Within r2SCAN + SOC, IrTa (Pmma, #51) (remark: not checked against measurements; the lattice has imaginary phonons at 295 K in one or more functionals) is found to have a ballistic conductance per unit area across the (001) plane of 0.687 ×10¹⁵ S/m², a ballistic conductance per unit area across the (100) plane of 0.537 ×10¹⁵ S/m², a ballistic conductance per unit area across the (010) plane of 0.953 ×10¹⁵ S/m², a ballistic conductance per unit area across the (110) plane of 0.950 ×10¹⁵ S/m², a ballistic conductance per unit area across the (101) plane of 0.679 ×10¹⁵ S/m² and a ballistic conductance per unit area across the (011) plane of 0.944 ×10¹⁵ S/m². Within r²SCAN, monoclinic CoGe (remark: not checked against measurements) is found to have a ballistic conductance per unit area across the (111) plane of 0.799 ×10¹⁵ S/m² and an orientation-averaged ballistic conductance per unit area of 0.624 ×10¹⁵ S/m².